Calculated properties

[PBEsol] a-SiO2 terminated by OH at an areal density of 4.1 nm⁻², band of the bend of OH bonded to Si (mixed with the Si-O stretch of OH bonded to Si; motion of the slab's own bonds; one mode per cell) at the reacting site after the step O-H* + SiHCl3 → O-SiHCl2* + HCl, simulation cell of 1.5 nm² (remark: such values missed their lab check in r2SCAN+rVV10; one small patch, and a learned potential made the glass; the product may have lower forms): harmonic vibrational frequency = 892 cm^-1